vdW-DF-C09 predicts that a 2D slab of monoclinic CrMoO12W2 (No. 8) (2 monolayers) (remark: doubtful) has an E_vac − E_VBM of 7.1 eV.